DFT results

Calculations on Rb₇GdFe₆O₂(PO₄)₈ in No. 2 with r2SCAN+U yield a fully spin-polarised energy range at the top of the valence band of 0.11 eV and an E_CBM(opposite spin) − E_CBM of 0.01 eV. With r²SCAN, we obtain for europium fluorochloride in No. 129 a fully spin-polarised energy range at the top of the valence band of 4.95 eV and an E_CBM(opposite spin) − E_CBM of 0.32 eV. Calculations on Rb₃UCl₇ in No. 8 with r2SCAN+U yield a fully spin-polarised energy range at the top of the valence band of 0.41 eV and an E_CBM(opposite spin) − E_CBM of 1.04 eV. With r2SCAN+rVV10, we obtain for C₂₀H₃₆Cl₂CuN₁₂O₈ in No. 2 a fully spin-polarised energy range at the top of the valence band of 0.75 eV and an E_CBM(opposite spin) − E_CBM of 0.44 eV. Calculations on C₂₂H₃₆MnN₆O₁₂ in No. 2 with r2SCAN+rVV10 yield a fully spin-polarised energy range at the top of the valence band of 1.68 eV and an E_CBM(opposite spin) − E_CBM of 0.02 eV. With r2SCAN+U, we obtain for rhodonite (manganese metasilicate) in No. 2 a fully spin-polarised energy range at the top of the valence band of 0.00 eV and an E_CBM(opposite spin) − E_CBM of 0.16 eV. Calculations on Ni(VO)₂(PO₄)₂·4H₂O in No. 87 with r2SCAN+U yield a fully spin-polarised energy range at the top of the valence band of 1.21 eV and an E_CBM(opposite spin) − E_CBM of 0.74 eV. Calculations on SrCuZnF₆ in No. 5 with r2SCAN+U yield a fully spin-polarised energy range at the top of the valence band of 0.51 eV and an E_CBM(opposite spin) − E_CBM of 2.10 eV. Calculations on Na₂CaNpF₈ in No. 119 with r2SCAN+U yield a fully spin-polarised energy range at the top of the valence band of 1.95 eV and an E_CBM(opposite spin) − E_CBM of 0.99 eV. With r2SCAN+rVV10, we obtain for NpSeBr₉ in No. 11 a fully spin-polarised energy range at the top of the valence band of 0.40 eV and an E_CBM(opposite spin) − E_CBM of 0.86 eV. Calculations on LiTlPuCl₅ in No. 15 with r2SCAN+U yield a fully spin-polarised energy range at the top of the valence band of 1.19 eV and an E_CBM(opposite spin) − E_CBM of 1.67 eV. With r2SCAN+U, we obtain for Mg₃₁NiO₃₂ in No. 221 a fully spin-polarised energy range at the top of the valence band of 0.36 eV and an E_CBM(opposite spin) − E_CBM of 0.84 eV. With r²SCAN, we obtain for HgCo(SCN)4 in I-4 a fully spin-polarised energy range at the top of the valence band of 0.45 eV and an E_CBM(opposite spin) − E_CBM of 0.42 eV. With r2SCAN+U+rVV10, we obtain for CsCrVCl₆ in No. 149 a fully spin-polarised energy range at the top of the valence band of 2.32 eV and an E_CBM(opposite spin) − E_CBM of 1.37 eV. With r2SCAN+U, we obtain for LiSrWF₈ in No. 82 a fully spin-polarised energy range at the top of the valence band of 2.46 eV and an E_CBM(opposite spin) − E_CBM of 0.46 eV. Calculations on Rb₃Na₂UF₉ in No. 164 with r2SCAN+U yield a fully spin-polarised energy range at the top of the valence band of 1.80 eV and an E_CBM(opposite spin) − E_CBM of 0.60 eV.